Formula  Symmetry  Case  Functional  Remark  Effective mass of electrons [mₑ]
InS  -  sheet, +3.2% uniaxial strain in its plane, at right angles to a shortest lattice vector, other dimensions held  PBEsol  -  0.22
Cd<sub>2</sub>CaP<sub>2</sub>  P-3m1, no. 164  under an applied pressure of 6 GPa  r2SCAN  doubtful  0.37
Mo<sub>2</sub>W<sub>2</sub>S<sub>7</sub>Se  Pm, no. 6  -  MS2  -  0.56
Hg<sub>2</sub>CdMg<sub>2</sub>Te<sub>5</sub>  I-4m2, no. 119  -  PBE  -  0.07
Bi<sub>4</sub>PO<sub>4</sub>I  C2/m, no. 12  -0.75% equibiaxial strain in (001)  revPBE+D3(BJ)  doubtful: the gap is so narrow that the bands may be inverted  0.14
Pb<sub>4</sub>MgSSe<sub>4</sub>  I4mm, no. 107  +1.6% equibiaxial strain in (110)  PBE  -  0.29
PbCdSe2  P3m1  -  PBEsol  -  0.34
CsSrI3  Pm-3m  -  PBE+D3  -  0.34
CTi<sub>2</sub>O<sub>6</sub>  C2, no. 5  -  revPBE  doubtful  1.96
Zn<sub>4</sub>CdMgO<sub>6</sub>  P3m1, no. 156  -  PBE  -  0.15
Ga<sub>2</sub>In<sub>2</sub>SSe<sub>3</sub>  P3m1, no. 156  +2% equibiaxial strain in (0001)  PBEsol  doubtful: the gap is so narrow that the bands may be inverted  0.10
AlB<sub>3</sub>N<sub>4</sub>  Imm2, no. 44  under an applied pressure of 8 GPa  PBE+D3(BJ)  -  0.42
TaSbO<sub>5</sub>  Cmcm, no. 63  -  PBE  -  0.43
ScInAlN3  P3m1  -  PBEsol  -  0.52
Cd<sub>3</sub>H<sub>4</sub>O<sub>5</sub>  P-3m1, no. 164  -  rev-vdW-DF2  -  0.25
ScGe<sub>2</sub>SbTe<sub>5</sub>  P3m1, no. 156  +3% equibiaxial strain in (0001)  GLLB-SC  doubtful  0.35